DFT results

r2SCAN+rVV10 run on (101) surface of α-cristobalite SiO2 with 4.9 Q³ silanols/nm², band of the O-H stretch of hydrogen-bonded OH bonded to Si (the higher in wavenumber of 2 such; one mode per cell) at the reacting site after the step O-H* + SiPh(OMe)3 → O-SiPh(OMe)2* + MeOH, 1.6 nm² surface cell (remark: such values missed their lab check in r2SCAN+rVV10; the product may have lower forms; rough for a hydrogen-bonded group) finished: anharmonic wavenumber (Morse estimate) = 3331 cm-1
r2SCAN+rVV10 run on β-Si3N4(0001) with 6.0 NH2/nm² and 6.0 NH/nm², band of the antisymmetric N-H stretch of weakly hydrogen-bonded NH2 bonded to Si (5 modes per cell) at the reacting site before the step N-H* + Hf(NMe2)4 → N-Hf(NMe2)3* + HNMe2, 1.5 nm² surface cell (remark: such values missed their lab check in r2SCAN+rVV10; rough for a hydrogen-bonded group) finished: anharmonic wavenumber (Morse estimate) = 3442 cm-1
r2SCAN+rVV10 run on hydroxylated α-Al2O3(0001) (15.3 bridging OH/nm²), band of the O-H stretch of hydrogen-bonded OH bonded to two Al (one mode per cell) at the reacting site before the step O-H* + MoF6 → O-MoF5* + HF, 1.4 nm² surface cell (remark: such values missed their lab check in r2SCAN+rVV10; rough for a hydrogen-bonded group) finished: anharmonic wavenumber (Morse estimate) = 3375 cm-1